Calculated properties

Ba8Bi3AsSe2 [P1], neutral Se vacancy by r²SCAN => change of the net moment by a vacancy 0.00 μB
Mn2SiO5 [Pnnm], neutral O vacancy by r²SCAN => change of the net moment by a vacancy 0.00 μB
As2Ca4Te3Zn2 [P-3m1, trigonal], neutral vacant tellurium site (Va_Te) by r2SCAN+rVV10 => change of the net moment by a vacancy 0.14 μB
O7PbTa2 [C2/c, monoclinic], neutral vacant oxygen site (Va_O) by r²SCAN => change of the net moment by a vacancy 0.00 μB
CuNi15Th16N32 [I4/m], neutral N vacancy by r²SCAN => change of the net moment by a vacancy 0.46 μB
pyrochlore yttrium hafnate [Fd-3m, cubic], neutral vacant oxygen site (Va_O) by r²SCAN => change of the net moment by a vacancy 0.00 μB
Li2N2U [P-3m1, trigonal], neutral vacant nitrogen site (Va_N) by r2SCAN+D4 => change of the net moment by a vacancy 1.44 μB
AgO5SbSi [C2/c, monoclinic], neutral vacant oxygen site (Va_O) by r²SCAN => change of the net moment by a vacancy 0.00 μB